DFT results

r2SCAN predicts that Co3RhSb4 in P2/m, No. 10 has a Co 3d electron count per atom (filled states) of 8.0, a DOS-weighted average of E − EF over occupied Co 3d states of -1.72 eV, a Rh 4d electron count per atom (filled states) of 8.5, a DOS-weighted average of E − EF over occupied Rh 4d states of -2.96 eV, a Sb 5s electron count per atom (filled states) of 1.6 and a DOS-weighted average of E − EF over occupied Sb 5s states of -9.98 eV.
r2SCAN+U+rVV10 gives NiCo2O6 in Cmce, No. 64 a Ni 3d electron count per atom (filled states) of 7.9, an occupied Ni 3d band centre relative to the VBM of -3.69 eV, a Co 3d electron count per atom (filled states) of 6.9, an occupied Co 3d band centre relative to the VBM of -3.56 eV, an O 2p electron count per atom (filled states) of 4.8 and an occupied O 2p band centre relative to the VBM of -3.08 eV.
r2SCAN+U predicts that MnGeO4 in I4_1md, No. 109 has an O 2p electron count per atom (filled states) of 5.0 and an occupied O 2p band centre relative to the VBM of -3.39 eV.
r2SCAN predicts that Ce2Ni12P7 in P-6, No. 174 has a P 3p electron count per atom (filled states) of 3.8 and a DOS-weighted average of E − EF over occupied P 3p states of -5.20 eV.
r2SCAN gives CaLa2Cu2Al7 in R-3m, No. 166 a La 5d electron count per atom (filled states) of 2.5, a DOS-weighted average of E − EF over occupied La 5d states of -2.00 eV, a La 4f electron count per atom (filled states) of 0.2, a DOS-weighted average of E − EF over occupied La 4f states of -1.28 eV, a Cu 3d electron count per atom (filled states) of 9.7 and a DOS-weighted average of E − EF over occupied Cu 3d states of -3.57 eV.
r2SCAN predicts that BaV12S16 in Cm, No. 8 has a Ba 5p electron count per atom (filled states) of 6.0, an occupied Ba 5p band centre relative to the VBM of -14.21 eV, a V 3d electron count per atom (filled states) of 3.8, an occupied V 3d band centre relative to the VBM of -2.07 eV, a S 3p electron count per atom (filled states) of 4.8 and an occupied S 3p band centre relative to the VBM of -4.10 eV.
r2SCAN+rVV10 gives Sr2GeS4 in Ama2, No. 40 a Ge 4s electron count per atom (filled states) of 1.2, an occupied Ge 4s band centre relative to the VBM of -9.45 eV, a Ge 4p electron count per atom (filled states) of 2.2, a S 3p electron count per atom (filled states) of 5.0 and an occupied S 3p band centre relative to the VBM of -1.52 eV.
r2SCAN gives YbHf2H7 in I4mm an Yb 5d electron count per atom (filled states) of 1.9, a DOS-weighted average of E − EF over occupied Yb 5d states of -5.79 eV, an Yb 4f electron count per atom (filled states) of 13.8, a DOS-weighted average of E − EF over occupied Yb 4f states of -0.47 eV, a Hf 5d electron count per atom (filled states) of 3.1 and a DOS-weighted average of E − EF over occupied Hf 5d states of -4.06 eV.
r2SCAN+rVV10 gives Cs4RbNaAs2 in P-6m2 an As 4p electron count per atom (filled states) of 4.7 and an occupied As 4p band centre relative to the VBM of -0.57 eV.
r2SCAN+rVV10 predicts that CaBr2·2H2O in C2/m, No. 12 has an O 2p electron count per atom (filled states) of 5.1, an occupied O 2p band centre relative to the VBM of -4.03 eV, a H 1s electron count per atom (filled states) of 0.4, an occupied H 1s band centre relative to the VBM of -6.88 eV, a Br 4p electron count per atom (filled states) of 5.7 and an occupied Br 4p band centre relative to the VBM of -0.79 eV.
r2SCAN gives FeAs4 in C2/c, No. 15 a Fe 3d electron count per atom (filled states) of 7.0, an occupied Fe 3d band centre relative to the VBM of -1.34 eV, an As 4s electron count per atom (filled states) of 1.7, an occupied As 4s band centre relative to the VBM of -11.17 eV, an As 4p electron count per atom (filled states) of 3.3 and an occupied As 4p band centre relative to the VBM of -3.83 eV.
r2SCAN+rVV10 predicts that C14H10BrMnN2O3S in P-1, No. 2 has a N 2p electron count per atom (filled states) of 3.4, an occupied N 2p band centre relative to the VBM of -5.11 eV, a H 1s electron count per atom (filled states) of 0.7, an occupied H 1s band centre relative to the VBM of -6.10 eV, a Mn 3d electron count per atom (filled states) of 5.9 and an occupied Mn 3d band centre relative to the VBM of -1.50 eV.
r2SCAN+U predicts that Ag3Cu2F7 in I4/mmm, No. 139 has an Ag 4d electron count per atom (filled states) of 10, an occupied Ag 4d band centre relative to the VBM of -1.01 eV, a Cu 3d electron count per atom (filled states) of 9.1, an occupied Cu 3d band centre relative to the VBM of -3.57 eV, a F 2p electron count per atom (filled states) of 5.7 and an occupied F 2p band centre relative to the VBM of -3.84 eV.
r2SCAN gives Ag2GaBi in R-3m an Ag 4d electron count per atom (filled states) of 9.8, a DOS-weighted average of E − EF over occupied Ag 4d states of -5.24 eV, a Ga 4s electron count per atom (filled states) of 1.5, a DOS-weighted average of E − EF over occupied Ga 4s states of -6.17 eV, a Ga 4p electron count per atom (filled states) of 2.2 and a DOS-weighted average of E − EF over occupied Ga 4p states of -3.32 eV.
r2SCAN+rVV10 predicts that Sr3In2P4 in Pnnm, No. 58 has an In 5s electron count per atom (filled states) of 1.0, an occupied In 5s band centre relative to the VBM of -6.18 eV, an In 5p electron count per atom (filled states) of 1.8, a P 3p electron count per atom (filled states) of 4.4 and an occupied P 3p band centre relative to the VBM of -1.83 eV.
r2SCAN predicts that SrYPt2 in Pmn2_1, No. 31 has an Y 4d electron count per atom (filled states) of 1.9, a DOS-weighted average of E − EF over occupied Y 4d states of -2.90 eV, a Pt 5d electron count per atom (filled states) of 9.2 and a DOS-weighted average of E − EF over occupied Pt 5d states of -3.04 eV.
r2SCAN+rVV10 gives CsNa2PS4 in I-42m, No. 121 a Cs 5p electron count per atom (filled states) of 6.0, an occupied Cs 5p band centre relative to the VBM of -7.18 eV, a P 3p electron count per atom (filled states) of 2.8, a S 3p electron count per atom (filled states) of 4.9 and an occupied S 3p band centre relative to the VBM of -1.62 eV.
r2SCAN gives La2Rh4Ga3Al in P-4m2, No. 115 a La 5d electron count per atom (filled states) of 1.9, a DOS-weighted average of E − EF over occupied La 5d states of -2.73 eV, a La 4f electron count per atom (filled states) of 0.2, a DOS-weighted average of E − EF over occupied La 4f states of -1.89 eV, a Rh 4d electron count per atom (filled states) of 8.4 and a DOS-weighted average of E − EF over occupied Rh 4d states of -2.52 eV.
r2SCAN+U predicts that CoPtNpO6 in P-31c, No. 163 has a Np 5f electron count per atom (filled states) of 3.6, an occupied Np 5f band centre relative to the VBM of -2.10 eV, an O 2p electron count per atom (filled states) of 4.7 and an occupied O 2p band centre relative to the VBM of -3.54 eV.
r2SCAN gives Sc5ZrNi6 in Cmmm, No. 65 a Sc 3d electron count per atom (filled states) of 1.9, a DOS-weighted average of E − EF over occupied Sc 3d states of -2.24 eV, a Zr 4d electron count per atom (filled states) of 3.3, a DOS-weighted average of E − EF over occupied Zr 4d states of -2.62 eV, a Ni 3d electron count per atom (filled states) of 8.9 and a DOS-weighted average of E − EF over occupied Ni 3d states of -2.15 eV.
r2SCAN+rVV10 gives Cu2HgSnTeSe3 in Cm a Cu 3d electron count per atom (filled states) of 9.8, a DOS-weighted average of E − EF over occupied Cu 3d states of -2.17 eV, a Hg 5d electron count per atom (filled states) of 10, a DOS-weighted average of E − EF over occupied Hg 5d states of -7.36 eV, a Sn 5s electron count per atom (filled states) of 1.4 and a DOS-weighted average of E − EF over occupied Sn 5s states of -8.47 eV.
r2SCAN predicts that Pd4Cu4Ag in P-1, No. 2 has a Pd 4d electron count per atom (filled states) of 9.5, a DOS-weighted average of E − EF over occupied Pd 4d states of -2.54 eV, a Cu 3d electron count per atom (filled states) of 9.8, a DOS-weighted average of E − EF over occupied Cu 3d states of -2.22 eV, an Ag 4d electron count per atom (filled states) of 9.8 and a DOS-weighted average of E − EF over occupied Ag 4d states of -4.69 eV.
r2SCAN gives Mn3As2 in Cmc21 a Mn 3d electron count per atom (filled states) of 5.5, a DOS-weighted average of E − EF over occupied Mn 3d states of -3.56 eV, an As 4s electron count per atom (filled states) of 1.7, a DOS-weighted average of E − EF over occupied As 4s states of -11.81 eV, an As 4p electron count per atom (filled states) of 4.3 and a DOS-weighted average of E − EF over occupied As 4p states of -3.84 eV.
r2SCAN gives V12Rh3Si in Pmmm a V 3d electron count per atom (filled states) of 4.0, a DOS-weighted average of E − EF over occupied V 3d states of -1.82 eV, a Rh 4d electron count per atom (filled states) of 8.2, a DOS-weighted average of E − EF over occupied Rh 4d states of -3.78 eV, a Si 3p electron count per atom (filled states) of 3.2 and a DOS-weighted average of E − EF over occupied Si 3p states of -3.87 eV.
r2SCAN gives La2Rh3PdGa4 in P-4m2 a La 5d electron count per atom (filled states) of 2.0, a DOS-weighted average of E − EF over occupied La 5d states of -2.73 eV, a La 4f electron count per atom (filled states) of 0.2, a DOS-weighted average of E − EF over occupied La 4f states of -1.87 eV, a Rh 4d electron count per atom (filled states) of 8.4 and a DOS-weighted average of E − EF over occupied Rh 4d states of -2.51 eV.
r2SCAN gives YMg2Pt9 in P4/mmm an Y 4d electron count per atom (filled states) of 2.3, a DOS-weighted average of E − EF over occupied Y 4d states of -3.41 eV, a Pt 5d electron count per atom (filled states) of 9.0 and a DOS-weighted average of E − EF over occupied Pt 5d states of -3.21 eV.
r2SCAN+U predicts that In2UBr4Cl2 in C2/m, No. 12 has an In 5s electron count per atom (filled states) of 1.9, an occupied In 5s band centre relative to the VBM of -2.12 eV, an In 5p electron count per atom (filled states) of 0.7, a U 6d electron count per atom (filled states) of 2.2, a U 5f electron count per atom (filled states) of 2.8 and an occupied U 5f band centre relative to the VBM of -0.78 eV.
r2SCAN predicts that Pb3(SeO3)2Cl2 in C2/c, No. 15 has a Cl 3p electron count per atom (filled states) of 5.5, an occupied Cl 3p band centre relative to the VBM of -1.72 eV, an O 2p electron count per atom (filled states) of 4.9 and an occupied O 2p band centre relative to the VBM of -2.82 eV.
r2SCAN predicts that Rb2Sr2TeO6 in C2/m, No. 12 has a Rb 4p electron count per atom (filled states) of 6.0, an occupied Rb 4p band centre relative to the VBM of -10.04 eV, a Te 5s electron count per atom (filled states) of 0.7, an occupied Te 5s band centre relative to the VBM of -8.44 eV, a Te 5p electron count per atom (filled states) of 1.3 and an occupied Te 5p band centre relative to the VBM of -4.42 eV.
r2SCAN gives Cs4Rb3AgF8 in C2/m, No. 12 a Cs 5p electron count per atom (filled states) of 5.9, an occupied Cs 5p band centre relative to the VBM of -6.81 eV, a Rb 4p electron count per atom (filled states) of 6.0, an occupied Rb 4p band centre relative to the VBM of -8.87 eV, an Ag 4d electron count per atom (filled states) of 10 and an occupied Ag 4d band centre relative to the VBM of -0.97 eV.
r2SCAN predicts that spinel CuAl5S8 has a Cu 3d electron count per atom (filled states) of 9.8, an occupied Cu 3d band centre relative to the VBM of -1.29 eV, an Al 3p electron count per atom (filled states) of 1.7, a S 3p electron count per atom (filled states) of 4.7 and an occupied S 3p band centre relative to the VBM of -3.57 eV.
r2SCAN gives RbOsIrP2 in I-4m2, No. 119 a Rb 4p electron count per atom (filled states) of 6.0, a DOS-weighted average of E − EF over occupied Rb 4p states of -11.99 eV, an Os 5d electron count per atom (filled states) of 7.2, a DOS-weighted average of E − EF over occupied Os 5d states of -2.98 eV, an Ir 5d electron count per atom (filled states) of 8.0 and a DOS-weighted average of E − EF over occupied Ir 5d states of -3.58 eV.